Calculated properties

| Compound | Space group | System | Theory | Result | measured |
|---|---|---|---|---|---|
| ferroelectric tin thiohypodiphosphate | - | - | r2SCAN+rVV10 | crystal density 3.27 g cm⁻³; decomposition energy (negative if stable) 26 meV atom⁻¹; cohesive energy (E$_{coh}$) 3.65 eV atom⁻¹ | density 3.54 g/cm³ (298 K) |
| cubic Ba$_{2}$EuO$_{6}$W | Fm$\bar{3}$m | - | r2SCAN | crystal density 7.51 g cm⁻³; decomposition energy (negative if stable) 9 meV atom⁻¹; cohesive energy (E$_{coh}$) 6.13 eV atom⁻¹ | - |
| Po2S | R3m | - | r2SCAN+rVV10 | crystal density 7.89 g cm⁻³; decomposition energy (negative if stable) 11 meV atom⁻¹; cohesive energy (E$_{coh}$) 2.66 eV atom⁻¹ | - |
| cubic CaRh | Pm$\bar{3}$m | - | r2SCAN | crystal density 6.09 g cm⁻³; cohesive energy (E$_{coh}$) 4.03 eV atom⁻¹; density of states at the Fermi level 0.534 per eV per atom | - |
| hexagonal YZn$_{9}$ | P6/mmm | spin-paired calculation | r2SCAN | crystal density 7.13 g cm⁻³; cohesive energy (E$_{coh}$) 1.86 eV atom⁻¹; density of states at the Fermi level 0.37 per eV per atom | - |
| orthorhombic Cs$_{2}$F$_{5}$HgRb | Cmmm | - | r2SCAN | crystal density 5.12 g cm⁻³; decomposition energy (negative if stable) 27 meV atom⁻¹; cohesive energy (E$_{coh}$) 3.26 eV atom⁻¹ | - |
| Pb3Pa2O8 | P4/mmm | - | r2SCAN | crystal density 8.53 g cm⁻³; cohesive energy (E$_{coh}$) 6.02 eV atom⁻¹ | - |
| hexagonal B$_{4}$VW | P6$_{3}$mc | spin-paired calculation | PBE | crystal density 8.76 g cm⁻³; cohesive energy (E$_{coh}$) 6.98 eV atom⁻¹; density of states at the Fermi level 0.35 per eV per atom | - |
| cubic cesium silver bismuth chloride | - | - | r2SCAN+rVV10 | crystal density 4.29 g cm⁻³; decomposition energy (negative if stable) -18 meV atom⁻¹; cohesive energy (E$_{coh}$) 3.16 eV atom⁻¹ | - |
| tetragonal CsCuF$_{4}$ | P4/mmm | - | r2SCAN | crystal density 4.79 g cm⁻³; decomposition energy (negative if stable) -21 meV atom⁻¹; cohesive energy (E$_{coh}$) 3.55 eV atom⁻¹ | - |
| rhombohedral Ca$_{4}$Mn$_{3}$O$_{7}$ | R$\bar{3}$m | - | r2SCAN+U | crystal density 4.15 g cm⁻³; decomposition energy (negative if stable) 23 meV atom⁻¹ | - |
| tetragonal Bi$_{2}$Ca$_{8}$K$_{2}$Pb$_{3}$ | I4/mmm | - | PBE | crystal density 4.09 g cm⁻³; decomposition energy (negative if stable) 25 meV atom⁻¹; cohesive energy (E$_{coh}$) 2.66 eV atom⁻¹ | - |
| orthorhombic BiGaLu$_{2}$O$_{6}$ | Cmc2$_{1}$ | - | r2SCAN | crystal density 8.98 g cm⁻³; decomposition energy (negative if stable) 52 meV atom⁻¹; cohesive energy (E$_{coh}$) 5.82 eV atom⁻¹ | - |
| monoclinic Fe$_{2}$Hf$_{5}$O$_{13}$ | Cm | - | PBE | crystal density 7.31 g cm⁻³; decomposition energy (negative if stable) 72 meV atom⁻¹; cohesive energy (E$_{coh}$) 6.97 eV atom⁻¹ | - |
| cubic Ca$_{3}$OSi | Pm$\bar{3}$m | - | r2SCAN | crystal density 2.64 g cm⁻³; cohesive energy (E$_{coh}$) 4.39 eV atom⁻¹ | - |
| hexagonal B$_{10}$In$_{2}$Nb$_{2}$Ti$_{5}$ | P$\bar{6}$m2 | spin-paired calculation | PBE | crystal density 6.02 g cm⁻³; cohesive energy (E$_{coh}$) 6.49 eV atom⁻¹; density of states at the Fermi level 0.24 per eV per atom | - |